DFT results

Sr3Ga3SbSi2O14 [P321], Ge on Sb's site / HSE06 (remark: further charges may be stable) / (0/1-) CTL above the VBM: 1.31 eV / (0/1-) CTL below the CBM: 4.20 eV
beta-Cs2I4O11, S_O, reduced coordinates (0.4, 0.03, 0.61), position 4e / HSE06 / (4+/2+) CTL above the VBM: 1.16 eV / (4+/2+) CTL below the CBM: 3.17 eV / (2+/0) CTL above the VBM: 1.42 eV / (2+/0) CTL below the CBM: 2.91 eV
β-NaFeO2-type magnesium silicon nitride, Si_Mg / HSE06 / (2+/0) CTL above the VBM: 3.80 eV / (2+/0) CTL below the CBM: 1.73 eV / (0/1-) CTL above the VBM: 4.79 eV / (0/1-) CTL below the CBM: 0.74 eV / (1-/2-) CTL above the VBM: 4.89 eV / (1-/2-) CTL below the CBM: 0.64 eV
CuBSeS [Cc], S_B / r2SCAN with HSE06 band edges (remark: further charges may be stable) / (1-/2-) CTL above the VBM: 1.70 eV / (1-/2-) CTL below the CBM: 0.68 eV / (2-/3-) CTL above the VBM: 2.17 eV / (2-/3-) CTL below the CBM: 0.21 eV
wurtzite ZnO [P63mc], vacancy of O next to a vacancy of O / r2SCAN (remark: v_O–v_O(+4) may not be converged) / (4+/2+) CTL above the VBM: -0.18 eV
CdZn3S4 [P-43m], Li on Cd's site / HSE06 / (1+/1-) CTL above the VBM: 0.39 eV / (1+/1-) CTL below the CBM: 2.55 eV
2H-tungsten diselenide, P_Se / r2SCAN / (0/1-) CTL above the VBM: 0.07 eV
ε-indium sulfide, V_S / r2SCAN with HSE06 band edges / (2+/1+) CTL above the VBM: 1.37 eV / (2+/1+) CTL below the CBM: 0.02 eV / (1+/0) CTL above the VBM: 1.39 eV / (1+/0) CTL below the CBM: 0.00 eV
BaGe2As2 [P4_2mc], Te_As / DD-RSH-CAM / (1+/0) CTL above the VBM: 0.63 eV / (1+/0) CTL below the CBM: 0.01 eV
Sr2ZnS3 [Pnma], Zn_S, Wyck. 4c, x/a = 0.01, y/b = 0.25, z/c = 0.4 / r2SCAN with HSE06 band edges / (1-/2-) CTL above the VBM: 2.89 eV / (1-/2-) CTL below the CBM: 0.49 eV
CuGa2AsS2 [I-4m2], O_As / r2SCAN with HSE06 band edges / (1+/1-) CTL above the VBM: 0.51 eV / (1+/1-) CTL below the CBM: 0.66 eV
Ru3Al2Si3 [P-1], Si vacancy, site 2i at 0.27 0.03 0.52 / r2SCAN with HSE06 band edges / (0/1-) CTL above the VBM: 0.00 eV / (0/1-) CTL below the CBM: 0.60 eV / (1-/2-) CTL above the VBM: 0.01 eV / (1-/2-) CTL below the CBM: 0.59 eV / (2-/3-) CTL above the VBM: 0.02 eV / (2-/3-) CTL below the CBM: 0.58 eV